[rev-vdW-DF2] B2NP [P-6m2, No. 187]: lattice constant a = 2.920 Å, unit-cell edge length c = 6.653 Å, ρ = 2.252 g/cm3, ⟨dNN⟩ = 1.686 Å
[PBE] ZrNb2TiSi4 [Pmm2], at 2.5 GPa: lattice constant a = 3.645 Å, lattice parameter b = 7.596 Å, unit-cell edge length c = 4.588 Å, ρ = 5.717 g/cm3, ⟨dNN⟩ = 2.623 Å, shortest Si nearest-neighbour distance = 2.600 Å
[r2SCAN] AlBSb2 [R3m, No. 160], (0001) biaxial strain, ε = +1.5%: lattice constant a = 4.095 Å, unit-cell edge length c = 20.18 Å, ρ = 4.782 g/cm3, ⟨dNN⟩ = 2.411 Å, shortest B nearest-neighbour distance = 2.296 Å, longest B–neighbour distance in the first coordination sphere = 2.467 Å
[PBE] CdZnTe2 [P3m1]: lattice constant a = 4.509 Å, unit-cell edge length c = 7.454 Å, ρ = 5.479 g/cm3, ⟨dNN⟩ = 2.729 Å